DFT results

Crystal; Symmetry; System; Functional; Remark; Result
wurtzite GaN; P63mc; B–vacancy complex (B(Ga)–v(N)), net spin 0 μB at charge +3 and 1 μB at charge +2; HSE06 + one-dimensional multiphonon theory; "one charge is never the lowest (negative U); the repulsion is overstated; such values missed their lab check badly, and real capture can be far faster"; "direct multiphonon capture cross-section at 300 K (hole capture at charge +2) 5.8e-20 cm²; direct multiphonon capture cross-section at 150 K (hole capture at charge +2) 3.9e-21 cm²; direct multiphonon capture cross-section at 450 K (hole capture at charge +2) 1.9e-19 cm²; direct multiphonon capture coefficient at 300 K (hole capture at charge +2) 5.8e-13 cm³/s; activation energy of the capture cross-section near 300 K (hole capture at charge +2) 0.08 eV"
4H-SiC; P63mc; S on C's site next to a vacancy of C, on the hexagonal site of C and the quasi-cubic site of C, net spin 1 μB at charge +3 and 0 μB at charge +2; r2SCAN + one-dimensional multiphonon theory with HSE06 coupling; "the pair isn't bound at some charges; the repulsion is overstated; such values missed their lab check badly, and real capture can be far faster"; direct multiphonon capture cross-section at 300 K (hole capture at charge +2) 5.8e-20 cm²
diamond cubic Si; -; C–C complex (C(Si)–C(Si)), net spin 0 μB at charge 0 and 1 μB at charge -1; DD-r2SCAN + one-dimensional multiphonon theory with HSE06 coupling; "the spin is unsure; may be a broken-symmetry spin state; the pair isn't bound at some charges; from an extrapolated curve; other routes probably dominate; such values missed their lab check badly, and real capture can be far faster"; direct multiphonon capture cross-section at 300 K (hole capture at charge -1) 2.2e-18 cm²
rutile TiO2; -; Y substituting for Ti, net spin 1 μB at charge 0 and 0 μB at charge -1; HSE06 + one-dimensional multiphonon theory; "depends on the cell's size; other routes probably dominate; such values missed their lab check badly, and real capture can be far faster"; "direct multiphonon capture cross-section at 300 K (electron capture at charge 0) 8.8e-24 cm²; direct multiphonon capture cross-section at 450 K (electron capture at charge 0) 8.4e-23 cm²; direct multiphonon capture coefficient at 300 K (electron capture at charge 0) 1.1e-16 cm³/s; activation energy of the capture cross-section near 300 K (electron capture at charge 0) 0.13 eV"